At the PBEsol level, NiPt<sub>2</sub>Sc (space group #139) shows a longitudinal wave velocity of the polycrystalline aggregate of 4.695 km s⁻¹, an isotropic aggregate V<sub>S</sub> of 2.426 km s⁻¹ and a θ<sub>D</sub> from elastic constants of 330.3 K.
According to MACE-MPA-0 (machine-learned potential), SSc<sub>3</sub>Zn (space group #63) has a ΔH<sub>f</sub> of -0.91 eV atom⁻¹.
According to PBEsol, BOSbV (space group #129) has a computed bandgap of 0.00 eV.
At the MACE-MPA-0 (machine-learned potential) level, HfNbS<sub>6</sub>Sr<sub>2</sub> (space group #123) (remark: without LO-TO splitting) shows a highest Γ-point phonon frequency of 390 cm-1.